Simulation summary

| Formula | Space group | System | Functional | Remark | Result |
|---|---|---|---|---|---|
| TiSi | Pnma | randomly distributed Ti_Si substitutional defects, 3.1 per 100 lattice sites, or 6% of the Si sites, begun with parallel moments | r2SCAN on PBEsol geometries | this functional tends to overestimate metals' moments; relaxed without spin | Fermi-level DOS per atom 0.43 states/(eV atom) |
| amorphous Ni30Al45O25 (a-Ni30Al45O25) | - | melt-quenched | PBEsol | its elements have begun to separate, so it may depend on the cell's size; a learned potential made the glass | g(E_F) 0.30 states/(eV atom) |
| Al2Sc | Fd-3m | freestanding 0.62 nm thick membrane with (110) surface orientation, made, 5 atomic layers, both faces Al-terminated | PBEsol on rescaled r2SCAN geometries | functionals differ widely on its moments | Fermi-level DOS per atom 0.842 states/(eV atom) |
| Au | Fm-3m | freestanding 1.19 nm thick membrane with (111) surface orientation, made, 5 atomic layers, with 6.8 N atoms/nm² adsorbed in an ordered layer on the top face | r2SCAN | the adsorbed layer is unstable against desorbing as molecules | density of states at the Fermi energy per conductor atom 0.335 states/(eV atom) |